Task: estimate the rev-vdW-DF2//r2SCAN+rVV10 result for the reaction O(surface) + 2 HF(g) → 2 F(surface) + H2O(g) on initially bare α-Al2O3(1-102), after replacing 0.8 O per nm² by 2 F each (1.22 nm² cell) (remark: not checked against measurements).
Answer: mean differential reaction energy over the range from zero to this coverage -1.98 eV

Q: What does HSE06 on r2SCAN geometries give for an In atom (neighbours O at 2.11, 2.11, 2.11, 2.16 and 2.17 Å; nearest metal In at 3.06 Å; 4.85 Å from the defect) at an O vacancy with one H 2.0 Å away (charge 0; as H on metal; the missing O was bonded to 2 In and 2 Zn; the metals nearest to the vacant site are In at 2.1 Å, In at 2.2 Å, Zn at 2.2 Å, Zn at 2.4 Å and Zn at 3.4 Å) in amorphous multicomponent oxide with In, Ga and Zn cations in a mole ratio of 2:1:1 (remark: not checked against measurements; a learned potential made the glass; it may ionize in a larger cell; this method's Ga and In couplings were 30 to 70% too small in two measured radicals; the isotropic part lacks core polarization; this form is never the stable one in HSE06)?
A: The ¹¹⁵In hyperfine tensor average (A_xx + A_yy + A_zz)/3 is 100 MHz, the ¹¹⁵In hyperfine interaction along the principal axis of weakest coupling is 98.0 MHz, the middle eigenvalue of the In-115 hyperfine matrix (ordered by magnitude) is 98.0 MHz and the largest-magnitude eigenvalue of the In-115 hyperfine matrix is 103 MHz.

Task: estimate the PBEsol on HSE06 geometries result for the complex formed by an Al substitutional on Si and the F interstitial in 4H-carborundum (4H polytype, charge -1, spin 1/2, on the hexagonal site of Si, about C1 symmetry, nucleus: C with 3 Si at 1.85 to 1.87 Å and 1 Al at 1.94 Å, 3.4 Å from the atom with the most spin) (remark: this charge is never the stable one).
Answer: carbon-13 contact hyperfine coupling 9.00 MHz, ¹³C anisotropic hyperfine parameter b (A∥ = a + 2b) 4.12 MHz and Voronoi atomic spin population ρ 0.038 electrons

Q: What does PBEsol ΔSCF on r2SCAN+rVV10 geometries give for a C atom (in a molecule with no bond to the surface; bonded to 2 C and 2 Co) of intact adsorbed dicobalt hexacarbonyl tert-butylacetylene on α-cristobalite SiO2(101) surface with 4.9 single silanol groups per nm² (adsorption density 0.61 nm⁻²) (remark: its lab check passed, but had no case like this)?
A: The C 1s core-level binding energy (CLBE, from the surface's pre-adsorption vacuum level, aligned to one measured peak) is 290.14 eV.

Task: estimate the LAK on r2SCAN geometries result for an O atom (bonded to 3 In and 1 Zn at 2.00 to 2.33 Å) in amorphous multicomponent oxide with In, Ga and Zn cations in a mole ratio of 3:1:1 (quenched structure 7, no defects) (remark: such values missed their lab check; a learned potential made the glass).
Answer: nuclear quadrupole coupling constant C_Q of ¹⁷O 1.06 MHz

Q: What does r2SCAN+rVV10 give for a hydroxylated tetragonal SrTiO3(001) surface with SrO termination in reconstructed form, carrying OH that bridge two Sr and lattice OH, after 3.3 HF per nm² have adsorbed (surface area of 1.21 nm² per cell) (remark: from a provisional projection)?
A: The initial mean ICOHP of intact O–Sr backbonds, surface O later bonded to 1 added H is -1.12 eV and the mean ICOHP of the intact O–Sr back bonds after modification, for surface O bonded to 1 added H is -0.73 eV.

Task: estimate the LAK on r2SCAN geometries result for an O atom (bonded to 4 Zn; 3.08 Å from the defect) at interstitial H (charge -1; as a hydroxyl; nearest metals Zn at 2.4 Å, Ga at 2.4 Å, Zn at 2.5 Å, Zn at 2.6 Å and Ga at 2.6 Å) in amorphous multicomponent oxide with In, Ga and Zn cations in a mole ratio of 1:3:6 (remark: such values missed their lab check; a learned potential made the glass; metals trap two of the electrons, and in HSE06 such forms are almost never as stable as charge +1; includes a lasting rearrangement of the glass).
Answer: nuclear quadrupole coupling constant C_Q of ¹⁷O 3.72 MHz

Task: estimate the DD-PBE0 on HSE06 geometries result for the complex formed by a Mg substitutional on Si and antisite Si on the N sublattice in beta-trisilicon tetranitride (charge 0, spin 1/2, on the N site with 3 Si at a mean 1.73 Å, about Cs symmetry, nucleus: N with 3 Si at 1.75 to 1.87 Å and 1 Mg at 2.18 Å, 3.17 Å from the atom with the most spin).
Answer: isotropic hyperfine parameter A_iso of ¹⁴N 6.23 MHz, ¹⁴N anisotropic hyperfine constant b (A∥ = a + 2b) 0.58 MHz, e²Qq/h (¹⁴N) -1.39 MHz and Voronoi atomic spin population ρ 0.015 electrons

Task: estimate the PW6B95-D3(BJ)//ωB97X-D3(BJ) result for the gas-phase abstraction Ru(chd)(CO)3 + O → Ru(cyclo[CH2CHCHCHCHCH])(CO)3 + OH (chd: 1,3-cyclohexadiene) (remark: the same calculation in ωB97M-V missed its lab check on activation energies; the saddle lies below the separated products; a far lower saddle may exist).
Answer: enthalpy barrier at 298 K with respect to the free reactants on the triplet potential energy surface -89.9 kJ mol⁻¹

Task: estimate the optB88-vdW//rev-vdW-DF2 result for Zr(CH3)Cl3_ads + H_ads → ZrCl3_ads + CH4_ads on the Al-terminated D023-ZrAl3(110) surface (remark: the same calculation in rev-vdW-DF2 missed its lab check).
Answer: activation energy E_a (reference: reactants adsorbed separately) 0.97 eV

Task: estimate the harmonic transition-state theory on rev-vdW-DF2 result for SiClF* dissociation to SiCl* + F* over Si-terminated HfSi(210) (lattice constants b < c < a) (remark: this method missed its lab check on barriers).
Answer: log₁₀ of the forward rate constant k_f (s⁻¹) at 200 °C 9.0, log₁₀ of the forward rate constant k_f (s⁻¹) at 300 °C 9.7, log₁₀ of the forward rate constant k_f (s⁻¹) at 400 °C 10.2 and log10 k_b (s⁻¹ per site, unit coverages) at 300 °C 7.5

Task: estimate the r2SCAN+rVV10 result for the etch step (*Ge)2GeCl2 + H2O(g) → (*Ge)GeCl2(OH) + *GeH (H2O breaking the Ge-Ge back bond; once the site has reacted with 1 Cl2) on Ge(100)-2×1 with the dangling bond of every dimer atom saturated by one Cl (simulation cell of 1.28 nm²) (remark: includes the strain of a crowded layer).
Answer: shift in the cell's outward dipole moment in the adsorbed-product state, referenced to the surface before the step 0.05 e Å

Q: What does HSE06 give for the Si interstitial in MgZn3Se4 [No. 215] (chemically ordered alloy) (remark: a lower state may be missing; the guest may have taken a host atom's site; the host's gap may be too narrow; this method missed its lab check)?
A: The (4+/2+) level relative to the valence band maximum is 0.75 eV and the (4+/2+) level's depth below the conduction band minimum is 1.89 eV.

Q: What does rev-vdW-DF2 give for the reaction 1/2 [ScBr3]2(g) + 4 SiHCl3(g) → ScSi(s) + 3 SiBrCl3(g) + 1/2 H2(g) + 3 HCl(g) (remark: this method missed its lab check, putting depositions too far uphill)?
A: The reaction energy without zero-point or thermal corrections is 3.75 eV, the Δ_rG at 200 °C, p_i = 1 bar for every gas is 2.65 eV, the Δ_rG at 300 °C, p_i = 1 bar for every gas is 2.43 eV and the Δ_rG at 400 °C, p_i = 1 bar for every gas is 2.22 eV.

Task: estimate the RPBE result for diffusion of the pair of substitutional W and a vacancy on Ta sites in bulk WC-type TaN (remark: not checked against measurements; not relaxed in its magnetic state).
Answer: activation energy for migration 3.66 eV

Task: estimate the harmonic transition-state theory on RPBE//rev-vdW-DF2 result for the surface reaction TaI5* → TaI4* + I* on silicon-terminated TaSi2(10-12) precovered with 6.5 CH3/nm² (in-plane cell area 1.53 nm²) (remark: the surface itself rearranges; any barrier to entering the layer is left out; may be too fast, as any rise to the separated fragments isn't counted).
Answer: log10 of the probability of reaction per impinging gas molecule at 300 °C, provided the layer does not block it -10.8

Task: estimate the r2SCAN+rVV10 result for polar orthorhombic (Pca21) HfO2 with Gd on 6.25% of the cation sites and compensating vacancies on 1.56% of the O sites ((111) film at -1% biaxial strain, one quasi-random Hf30Gd2O63 cell, lowest unconstrained path found for polarization reversal in 32 formula units) (remark: 4f levels left out).
Answer: volume per cation at the transition state 33.79 Å3 and calculated energy gap (at the transition state) 4.12 eV

Task: estimate the r2SCAN+rVV10//rev-vdW-DF2 result for the reaction [CH3][N]1[SiH]2[N]([CH3])[C]12[CH3]* → [CH3][N]1[Si]2[N]([CH3])[C]12[CH3]* + H* on Ni(111) (remark: the same calculation in rev-vdW-DF2 missed its lab check; it probably has a faster way to split).
Answer: transition-state energy relative to the adsorbed reactant 0.05 eV and E_TS − E(gas-phase reactant) -3.85 eV

Q: What does optB88-vdW//rev-vdW-DF2 give for the reaction CH2CCH* → CH2C* + CH* on Pt(111) (remark: the same calculation in rev-vdW-DF2 missed its lab check; the barrier may be far too high, as the top wasn't joined to the reactant; no saddle, as the path falls straight to the products)?
A: The forward barrier on the proposed reaction coordinate, measured from the adsorbed reactant is 1.13 eV.

Task: estimate the RPBE//rev-vdW-DF2 result for the Langmuir–Hinshelwood step CH3CH2OH* + Cl* → CH3CH2O* + HCl* on the (111) surface of Ir precovered with 7.8 Cl per nm² (in-plane cell area 1.03 nm²) (remark: the layer rearranges into a higher form than its reference, and a lower one may exist; the barrier may be too high, as the path starts above the reactants' lowest state; the search may have missed a lower arrangement of the layer).
Answer: activation energy E_a (reference: reactants adsorbed separately) 1.42 eV and transition-state energy relative to the separately adsorbed products 0.96 eV

Q: What does rev-vdW-DF2 give for the transition state for O penetration into the Si-terminated NbSi2(10-12) surface (9.8 oxygen atoms per square nanometre adsorbed (10 per cell), the most weakly bound one between its most stable site up to 2.15 Å deep and its most stable site 2.15 to 4.3 Å deep, the others staying on the surface) (remark: the layer reconstructs the surface, and other reconstructions may be lower)?
A: The O z-coordinate relative to the top atoms of the clean slab (positive towards vacuum) is -2.91 Å, the shortest O–Si distance is 1.69 Å, the shortest O–Nb distance is 1.99 Å, the distance d_O–O to the nearest neighbouring O of the overlayer is 3.39 Å and the Bader effective charge of O is -1.50 e.

Task: estimate the r²SCAN result for an extra Ru atom in amorphous ZrSiO4 (charge +4, Fermi level at mid-gap, mean over cells' lowest sites) (remark: not checked against measurements; a learned potential made the glass).
Answer: formation energy in the Ru-rich limit (bulk Ru reference) 4.59 eV and E_sol (ref. free Ru atom) -1.68 eV

Q: What does transition-state theory with Eckart tunneling on PBE0-D3(BJ)//ωB97X-D3(BJ) give for the vapor-phase conversion of TaI5 to Ta(CH3CH(CH3)O)I4 by protonolysis with CH3CH(CH3)OH (byproduct HI) (remark: the same calculation in ωB97M-V missed its lab check on rates; overstated, as the saddle lies below the reactants)?
A: The base-10 logarithm of the limiting high-pressure rate constant k_∞ in cm³ molecule⁻¹ s⁻¹ at 100 °C is -13.9, the base-10 logarithm of the limiting high-pressure rate constant k_∞ in cm³ molecule⁻¹ s⁻¹ at 200 °C is -14.3, the base-10 logarithm of the limiting high-pressure rate constant k_∞ in cm³ molecule⁻¹ s⁻¹ at 300 °C is -14.5 and the base-10 logarithm of the limiting high-pressure rate constant k_∞ in cm³ molecule⁻¹ s⁻¹ at 400 °C is -14.6.

Q: What does r²SCAN give for a Be substitutional on vanadium in vanadium(III) nitride [No. 187] (remark: not checked against measurements; a structure wasn't relaxed in its final electronic state)?
A: The solution energy of Be relative to bulk Be and bulk V is 3.57 eV.

Task: estimate the BEEF-vdW on rev-vdW-DF2 geometries result for an ordered monolayer of the phosphonic acid C11H25O4P (R-PO(OH)2 → RPO3H* + H*, R = 11-hydroxyundecyl, H* on a surface anion) on clean (-111) surface of monoclinic ZrO2 (surface density 4.51 molecules per nm², 2 in each cell) (remark: not checked against measurements; a proton has passed between the heads, so the equation gives their average form).
Answer: reaction energy per molecule relative to the uncoated surface and gas-phase molecules (negative = favorable) -2.56 eV

Task: estimate the r2SCAN+rVV10 result for polar o-Hf0.5Zr0.5O2 co-doped with cation-site Ta (12.5%) and anion-site N (6.25%) (cell relaxed to zero stress, single Hf14Zr14Ta4O60N4 SQS, all units switched together through Pbcm, oxygen penetrating the cation planes) (remark: not checked against measurements).
Answer: ΔE_sw (switching barrier) 134.8 meV per formula unit, energy difference between the reversed and initial states at fixed dopant positions 6.0 meV per formula unit and spontaneous polarization P_s (half the switched charge along c) 67.2 μC/cm2

Task: estimate the r2SCAN+rVV10//rev-vdW-DF2 result for the bond-breaking step HCOOH* → COOH* + hydrogen adatom on ruthenium (10-15) with a preadsorbed C2H5 density of 5.9 nm⁻² (in-plane cell area 1.35 nm²) (remark: the same calculation in rev-vdW-DF2 missed its lab check on clean surfaces' barriers; the layer rearranges into a lower form than its reference; the layer rearranges into a higher form than its reference, and a lower one may exist; the layer has a lower arrangement that the search missed; the search may have missed a lower arrangement of the layer).
Answer: transition-state energy relative to the separately adsorbed products 1.44 eV

Task: estimate the HSE06 result for a B substitutional on Sb in Al4Sb3As [No. 215] (chemically ordered alloy) (remark: a further charge may be stable).
Answer: maximum stable charge state 0.00 e and lowest stable charge state -2 e

Q: What does HSE06-D3(BJ)//r2SCAN+rVV10 with a ωB97M-V cluster correction give for the etch step (*Ge)(*Si)(*SiCl)GeCl + H(g) → (*Ge)(*Si)GeHCl + *SiCl• (H• breaking the Ge-Si dimer bond, from the Ge side) on Cl/Si0.5Ge0.5(100)-(2×1) at a coverage of one Cl on each dimer atom (at a site with one Ge that starts bonded to Cl at 2.16, Si at 2.41, Si at 2.47 and Ge at 2.44 Å, whose 2.47 Å bond breaks, 1.22 nm² cell) (remark: not checked against measurements; one random arrangement of the alloy)?
A: The relative energy of the product (separated reactants = 0) is -1.23 eV.

Task: estimate the HSE06 on r2SCAN+rVV10 geometries result for Hf0.25Zr0.75O2:Ba (Pca2₁, 6.25% cation-site substitution, 3.12% of O sites vacant for charge balance) (cell and ions relaxed to zero stress, single Zr23Hf7Ba2O62 SQS cell) (remark: not checked against measurements).
Answer: calculated energy gap (counting any defect levels) 5.24 eV

Q: What does PBEsol + Kubo-Greenwood give for Sn randomly substituted for Mo in molybdenum [No. 229] (N_defects/N_sites = 3.0/100, static ions, directional average)?
A: The electrical resistivity in the T → 0 limit is 22.3 μΩ·cm and the specific residual resistivity of the defects ρ_0/c is 7.4 μΩ cm per % of sites.

Task: estimate the RPBE on rescaled rev-vdW-DF2 geometries result for one C atom filling a single Ti vacancy 0.4 Å beneath the Si/Ti-terminated (210) facet of TiSi (lattice constants b < c < a, C shifts off the site in the relaxed structure) (remark: the same calculation in rev-vdW-DF2 missed its lab check on pure metals).
Answer: ΔE for host + CH4(g) → host with C in place of one Ti + 2 H2(g) + Ti(s) 4.68 eV and E_seg (vs. equivalent site 5.1 Å deep, negative when this site is preferred) -1.22 eV